Simulation summary

We ran r2SCAN+U on manganostibite (Mn7SbO12As) and found that its mass density is 5.01 g/cc and its formation energy with respect to competing phases is -14 meV atom⁻¹. Experiment gives it a density of 5 g/cm³ (manganostibite, calculated from X-ray cell).
When a (101) slab of hafnium molybdenum silicide HfMoSi [Pnma] is calculated with RPBE (remark: on (101), next to Hf and Mo), the RPBE activation energy for N2* dissociation is 1.05 eV and the DFT-RPBE transition state energy for dissociative chemisorption of N2 is -0.454 eV.
When the magnesium zirconium oxide Mg2ZrO4 [C2/m] is calculated with DFT-HSE06, the theoretical E_g^dir is 5.57 eV and the theoretical electronic band gap E_g with SOC included is 5.57 eV.
When Sc2OsAl [P4/mmm] is calculated with DFT-r2SCAN, the mass density is 7.12 g/cc, the formation energy with respect to competing phases is -5 meV atom⁻¹, the atomization energy per atom is 5.50 eV per atom and the DOS at E_F is 0.33 per eV per atom.